DFT results

Within transition-state theory on HSE06-D3(BJ)//r2SCAN+rVV10, the reaction [C4H4N]* + Hf(NMe2)4 → NMe2* + [C4H4N]Hf(NMe2)3 (Hf(NMe2)4 = tetrakis(dimethylamido)hafnium) at a full inhibitor layer of pyrrole (bound by pyrrole + OH* → C4H4N* + H2O; 3.3 per nm²), less one molecule per cell, on amorphous HfO2 with 6.7 OH per nm² (1.19 nm² cell, gas at 10 Pa) (remark: not checked against measurements; from a constrained structure, not a true saddle; one patch of a glass that a learned potential made; the products lie above the transition state; with estimated vibrations) is found to have a base-10 logarithm of the unimolecular rate constant from the adsorbed state in s⁻¹ at 250 °C of 0.0.